Calculated properties

LaYTa2O8 (P2, no. 3); HSE06@PBE; calculated max. energy gap near E_F 5.856 eV; calculated E_gap (HOMO-LUMO) 5.856 eV
ordered Ga0.4Al0.6As0.4Sb0.6 (Cm, no. 8); DFT-PBE; enthalpy of formation -0.24 eV atom⁻¹
ordered Hf0.5Ti0.5Si (Pmc21, no. 26), (0 1 0) face, 10.2 Å slab; revPBE; N(E) within ~0.2 eV of E_F 0.676 states/eV per atom
TiTaRu2Al2 (Pmm2, no. 25); DFT-PBEsol; enthalpy of formation -0.42 eV atom⁻¹
BaSrTiSnO6 (Pmmm, no. 47); DFT (LDA) (remark: doubtful: it includes the strain energy of another functional's geometry); enthalpy of formation -3.06 eV atom⁻¹
InS (indium(II) sulfide) (P63/mmc, no. 194), nanosheet, number of layers: 1; PBE+D3(BJ); nearest-neighbor distance averaged over all atoms 2.538 Å; vertical distance between the top and bottom atoms 5.198 Å; a-axis length 3.875 Å
GaAl3PAs3 (R3m); DFT-PBE; a-axis length 4.015 Å; lattice constant c 39.33 Å; D_calc 3.686 g/cm³; nearest-neighbor distance averaged over all atoms 2.442 Å; shortest interatomic distance d_min 2.382 Å
Co3Pt2Ni3 (P4mm, no. 99); DFT-r2SCAN; enthalpy of formation -0.11 eV atom⁻¹
GaAlB4N6 (P3m1), neutral N vacancy (site 3 of 6), 48-atom cell; DFT-r2SCAN; total magnetic moment per cell 1 μ_B; highest spin magnetic moment among all atomic sites 0.127 μ_B
Mg3Sb2 (trimagnesium diantimonide) (C2/m, no. 12), neutral Mg vacancy (VMg) (6-fold site), biaxially strained by -2% in the (10-10) plane, cell of 30 atoms; r2SCAN+D3(BJ) (remark: doubtful); total magnetic moment per cell 0.451 μ_B; highest spin magnetic moment among all atomic sites 0.039 μ_B
BaN2 (barium diazenide) (C2/c, no. 15), (0 1 0) face, 8.7 Å slab; DFT-r2SCAN; surface energy per unit area 0.67 J/m²
LaGaO3, (100) film, about 8 Å thick; DFT-PBEsol; a-axis length 5.504 Å; cell length b 7.772 Å; nearest-neighbor distance averaged over all atoms 2.024 Å; vertical distance between the top and bottom atoms 7.429 Å